DFT results

Calculations on a nanosheet of trigonal InGaSe$_2$ (space group No. 164) (3 layers) with PBE0@PBE (remark: doubtful) yield an electron affinity of 3.95 eV. Calculations on Y3BiO4S2 (space group Amm2) with TPSS (remark: doubtful: it includes the strain energy of another functional's geometry) yield an energy of formation of -2.65 eV/atom. Experiment gives CdO (Fm-3m) an optical gap of 2.5 eV. With HSE03, we obtain for rocksalt CdO a theoretical band gap of 0.68 eV. Calculations on trigonal SiGe (space group No. 156) with PBE yield an energy of formation of 0.02 eV/atom. Calculations on a nanosheet of Pb$_2$Sn$_2$I$_7$Br with PBE (remark: doubtful) yield an electron affinity of 4.04 eV. Experiment gives bulk Sb2Se3 (orthorhombic, Pnma) a smallest direct gap of 1.17 eV (298 K). Calculations on a nanosheet of rhombohedral Sb$_2$Se$_3$ (1 layer) with LDA yield a theoretical smallest direct gap of 0.886 eV. Calculations on W4S3Se5 (space group P3m1) with PBE+D3(BJ) yield a lattice constant a of 3.229 Å and a lattice constant c of 25.04 Å. With HSE06, we obtain for a neutral Cu vacancy (site 3 of 3) in CdCu3O4 (space group P3m1) (32-atom cell) a net spin moment of the cell of 13 μB and a largest spin moment on one atom of 0.790 μB. Calculations on Cu3Au-type TiZn$_3$(111) surface (8.9 Å film) with PBEsol yield a work function of 4.15 eV. Calculations on the (010) surface of HfZrO4 (space group Pmmn) (7.1 Å film) with HSE06@PBE yield a theoretical smallest direct gap of 5.471 eV. Calculations on Nb$_{\mathrm{W}}$ in tetragonal WO$_3$ (space group No. 130) (1 in 8) with PBE (remark: doubtful: it includes the strain energy of another functional's geometry) yield a substitution energy of 0.28 eV. With r2SCAN, we obtain for orthorhombic TiTaGe$_2$(010) surface (space group No. 38) (7.5 Å film) a work function of 3.71 eV. Calculations on Br$_{\mathrm{S}}$ (site 4 of 4) in 6R-TaS$_2$ (space group No. 160) (1 in 16) with r²SCAN+rVV10 yield a lattice constant a of 3.349 Å, a lattice constant c of 36.58 Å, a mean distance from the doped site to its 3 nearest neighbours of 2.699 Å and a change in volume per atom of 1.991 %. With SevenNet-0 (machine-learned potential), we obtain for orthorhombic YScIn$_4$Al$_2$N$_8$ (space group No. 42) a volume of 12.1 Å³/atom. Calculations on O$_{\mathrm{i}}^{0}$ in trigonal Al$_3$PAsSb (space group No. 156) (24-atom cell, from the pure elements) with MACE-MPA-0 (machine-learned potential) yield a defect formation energy of -2.46 eV. Calculations on a sheet of GeCrTe3 (space group R-3) (1 layer) with PET-OMat-S+D3(BJ) (machine-learned potential) yield a cleavage energy of 0.42 J/m2.